First-principles data

1. water attack on cluster-modeled ZnSe (Zn(OH)(H2O)2-SeH) with Zn-Se bond rupture in aqueous solution, +3 explicit H2O, pure H2O, hydrolysis: ωB97M-V/C-PCM//B3LYP-D4 (remark: this method missed its lab check; the change with temperature is unreliable; the metal has fewer neighbors than in many solids, so may react far more easily than its film; the metal may hold too few waters; ωB97M-V's barriers on metals are below measured ones) log10 of the reaction rate per bond in 1/s from the Eyring equation for pure water at 80 °C 3.9, log10 of the reaction rate per bond in 1/s from the Eyring equation for pure water at 160 °C 5.3